Simulation summary

CuKN2Ti in P-4m2, +1% biaxial (001) strain at constant perpendicular cell length | DFT-LDA | m_e* 0.48 m₀
MgAl2SiO6 in P-3m1 | PBE+D3(BJ) | m_e* 0.47 m₀
GeN4Si2 in P21/m, ε_biax = +1.2% in the (100) plane | GGA-PBEsol | m_e* 0.42 m₀
Y2S2Se in P-3m1 | PBE+D3(BJ) | m_e* 0.92 m₀
fergusonite YNbO4 in C2/c, +2.25% uniaxial strain along [001] | vdW-DF (remark: doubtful: this method may have relaxed the cell to another structure than the given one) | m_e* 2.09 m₀
O2Ti(B) in C2/m, ε_biax = -1.2% in the (010) plane | optB88-vdW | m_e* 2.12 m₀ [lab value: unstrained TiO2 (anatase, I41/amd): electron mass 1 m_e (approximate)]
AlInN4Sc2 in R3m, ε_biax = +1% in the (0001) plane | GGA-PBEsol | m_e* 0.44 m₀
As4Mg3Y2 in P-43m, ε_biax = +1.5% in the (001) plane | DFT-LDA | m_e* 0.40 m₀
MoO6PbSr2 in Fm-3m | SCAN | m_e* 1.72 m₀
BaCClNTe in P21/m, ε_biax = -2.4% in the (100) plane | PW91 | m_e* 1.35 m₀
ordered Bi2S1.5Te1.5, ultrathin sheet, in-plane uniaxial ε = +2%, ⊥ shortest lattice translation | DFT-LDA | m_e* 0.11 m₀
K2NbO6Ta in Pmm2, [001], [100] shear strain component = +2.4% | GGA-PBE (remark: doubtful: the cells may differ in a second way, such as a distortion that only some of them made, so their differences needn't come from the stated change) | m_e* 0.47 m₀
Mo3Se2Te6W in P3m1, ε_biax = +1.5% in the (0001) plane | rev-vdW-DF2 | m_e* 0.78 m₀
ordered Hf0.25Ti0.75O2 in P2 | GLLB-SC (remark: doubtful) | m_e* 3.11 m₀
BeHg3Mg3S7 in R3m | GGA-PBE | m_e* 0.15 m₀
Al2GaP3 in C222, -3% biaxial (010) strain at constant perpendicular cell length | DFT-LDA (remark: doubtful) | m_e* 0.33 m₀
LiNaO6TaV in R3, ε_biax = -1.2% in the (11-20) plane | DFT-LDA | m_e* 1.95 m₀
ordered AlAs0.75Sb0.25 in Amm2 | GGA-PBEsol | m_e* 0.10 m₀
AlLa2O6Sc in P4/mmm, at 2 GPa | GGA-PBE | m_e* 0.64 m₀
AlB2N3 in Cmc21 | r²SCAN | m_e* 0.84 m₀
InS, ultrathin sheet, in-plane uniaxial ε = +0.75%, ⊥ shortest lattice translation | DFT-LDA | m_e* 0.23 m₀
ordered In0.2Ga0.8P in I-4, cell parameters taken from InGa4As5 | GGA-PBEsol | m_e* 0.05 m₀
Al2In2N6ScY in P3m1, -0.5% uniaxial deformation along [0001] | GGA-PBEsol | m_e* 0.52 m₀
AuCo4GaS8 in F-43m | GGA-PBE | m_e* 0.48 m₀